DFT results

Within r²SCAN+rVV10 shifted to the HSE06 gap, C10H10O2S2 (C2/c) is found to have a direct absorption onset at α = 1 μm⁻¹ of 4.60 eV, a calculated onset–gap separation (E_onset − E_gap) of 0.05 eV, a direct absorption onset at α = 10 μm⁻¹ of 4.69 eV, an α at 589 nm (direct transitions only) of 0.00 per μm and a theoretical maximum power conversion efficiency of a 0.5 μm thick solar cell from direct absorption of 0.0 %.
Within r²SCAN+rVV10 shifted to the HSE06 gap, PbBiO2(NO3) (Cm) is found to have a direct absorption onset at α = 1 μm⁻¹ of 3.45 eV, a calculated onset–gap separation (E_onset − E_gap) of 0.22 eV, a direct absorption onset at α = 10 μm⁻¹ of 4.27 eV, an α at 589 nm (direct transitions only) of 0.00 per μm and a theoretical maximum power conversion efficiency of a 0.5 μm thick solar cell from direct absorption of 1.7 %.
K3CeY2Se6 (C2/m) was studied in r²SCAN+rVV10 shifted to the HSE06 gap, where its direct absorption onset at α = 1 μm⁻¹ equals 3.23 eV, its calculated onset–gap separation (E_onset − E_gap) equals 0.40 eV, its direct absorption onset at α = 10 μm⁻¹ equals 5.22 eV, its α at 589 nm (direct transitions only) equals 0.00 per μm and its theoretical maximum power conversion efficiency of a 0.5 μm thick solar cell from direct absorption equals 1.3 %.
Within r²SCAN shifted to the HSE06 gap, ZnAl2Se4 (I-42m) is found to have a direct absorption onset at α = 1 μm⁻¹ of 3.15 eV, a calculated onset–gap separation (E_onset − E_gap) of 0.08 eV, a direct absorption onset at α = 10 μm⁻¹ of 4.12 eV, an α at 589 nm (direct transitions only) of 0.00 per μm and a theoretical maximum power conversion efficiency of a 0.5 μm thick solar cell from direct absorption of 3.0 %.
Within r²SCAN shifted to the HSE06 gap, Zr3TiO8 (I-42m) is found to have a direct absorption onset at α = 1 μm⁻¹ of 5.22 eV, a calculated onset–gap separation (E_onset − E_gap) of 0.09 eV, a direct absorption onset at α = 10 μm⁻¹ of 5.36 eV, an α at 589 nm (direct transitions only) of 0.00 per μm and a theoretical maximum power conversion efficiency of a 0.5 μm thick solar cell from direct absorption of 0.0 %.
Within r²SCAN+U shifted to the HSE06 gap, K2UCl4F2 (P-1) is found to have a direct absorption onset at α = 1 μm⁻¹ of 5.32 eV, a calculated onset–gap separation (E_onset − E_gap) of 1.73 eV, a direct absorption onset at α = 10 μm⁻¹ of 5.62 eV, an α at 589 nm (direct transitions only) of 0.00 per μm and a theoretical maximum power conversion efficiency of a 0.5 μm thick solar cell from direct absorption of 0.0 %.
Within r²SCAN+rVV10 shifted to the HSE06 gap, SbBr3 (Pnma) is found to have a direct absorption onset at α = 1 μm⁻¹ of 3.91 eV, a calculated onset–gap separation (E_onset − E_gap) of 0.12 eV, a direct absorption onset at α = 10 μm⁻¹ of 4.12 eV, an α at 589 nm (direct transitions only) of 0.00 per μm and a theoretical maximum power conversion efficiency of a 0.5 μm thick solar cell from direct absorption of 0.1 %.
Ca2PbI6 (R-3m) was studied in r²SCAN+rVV10 shifted to the HSE06 gap, where its direct absorption onset at α = 1 μm⁻¹ equals 3.61 eV, its calculated onset–gap separation (E_onset − E_gap) equals 0.30 eV, its direct absorption onset at α = 10 μm⁻¹ equals 4.05 eV, its α at 589 nm (direct transitions only) equals 0.00 per μm and its theoretical maximum power conversion efficiency of a 0.5 μm thick solar cell from direct absorption equals 1.2 %.
Within r²SCAN shifted to the HSE06 gap, BaBi2O6 (P-31m) is found to have a direct absorption onset at α = 1 μm⁻¹ of 3.28 eV, a calculated onset–gap separation (E_onset − E_gap) of 0.46 eV, a direct absorption onset at α = 10 μm⁻¹ of 3.57 eV, an α at 589 nm (direct transitions only) of 0.00 per μm and a theoretical maximum power conversion efficiency of a 0.5 μm thick solar cell from direct absorption of 2.9 %.
Within r²SCAN shifted to the HSE06 gap, Sr5Zr3F22 (P21212) is found to have a direct absorption onset at α = 1 μm⁻¹ of 8.09 eV, a calculated onset–gap separation (E_onset − E_gap) of 0.26 eV, a direct absorption onset at α = 10 μm⁻¹ of 9.24 eV, an α at 589 nm (direct transitions only) of 0.00 per μm and a theoretical maximum power conversion efficiency of a 0.5 μm thick solar cell from direct absorption of 0.0 %.
Within r²SCAN shifted to the HSE06 gap, K2CeUN4 (P2/m) is found to have a direct absorption onset at α = 1 μm⁻¹ of 3.22 eV, a calculated onset–gap separation (E_onset − E_gap) of 0.56 eV, a direct absorption onset at α = 10 μm⁻¹ of 3.38 eV, an α at 589 nm (direct transitions only) of 0.00 per μm and a theoretical maximum power conversion efficiency of a 0.5 μm thick solar cell from direct absorption of 2.7 %.
Within r²SCAN+rVV10 shifted to the HSE06 gap, CmSeBr (P21/c) is found to have a direct absorption onset at α = 1 μm⁻¹ of 3.18 eV, a calculated onset–gap separation (E_onset − E_gap) of 0.11 eV, a direct absorption onset at α = 10 μm⁻¹ of 3.28 eV, an α at 589 nm (direct transitions only) of 0.00 per μm and a theoretical maximum power conversion efficiency of a 0.5 μm thick solar cell from direct absorption of 2.9 %.
K3SeF7 (P4/mbm) was studied in r²SCAN shifted to the HSE06 gap, where its direct absorption onset at α = 1 μm⁻¹ equals 5.81 eV, its calculated onset–gap separation (E_onset − E_gap) equals 0.23 eV, its direct absorption onset at α = 10 μm⁻¹ equals 5.82 eV, its α at 589 nm (direct transitions only) equals 0.00 per μm and its theoretical maximum power conversion efficiency of a 0.5 μm thick solar cell from direct absorption equals 0.0 %.
CuGaCOCl4 (P-1) was studied in r²SCAN+rVV10 shifted to the HSE06 gap, where its direct absorption onset at α = 1 μm⁻¹ equals 5.16 eV, its calculated onset–gap separation (E_onset − E_gap) equals 0.05 eV, its direct absorption onset at α = 10 μm⁻¹ equals 5.38 eV, its α at 589 nm (direct transitions only) equals 0.00 per μm and its theoretical maximum power conversion efficiency of a 0.5 μm thick solar cell from direct absorption equals 0.0 %.
C3H3NOS2 (P21/c) was studied in r²SCAN+rVV10 shifted to the HSE06 gap, where its direct absorption onset at α = 1 μm⁻¹ equals 3.54 eV, its calculated onset–gap separation (E_onset − E_gap) equals 0.12 eV, its direct absorption onset at α = 10 μm⁻¹ equals 3.62 eV, its α at 589 nm (direct transitions only) equals 0.00 per μm and its theoretical maximum power conversion efficiency of a 0.5 μm thick solar cell from direct absorption equals 1.2 %.
Within r²SCAN+U shifted to the HSE06 gap, Ni(OH)2 (Cm) is found to have a direct absorption onset at α = 1 μm⁻¹ of 5.31 eV, a calculated onset–gap separation (E_onset − E_gap) of 0.36 eV, a direct absorption onset at α = 10 μm⁻¹ of 5.52 eV, an α at 589 nm (direct transitions only) of 0.00 per μm and a theoretical maximum power conversion efficiency of a 0.5 μm thick solar cell from direct absorption of 0.0 %.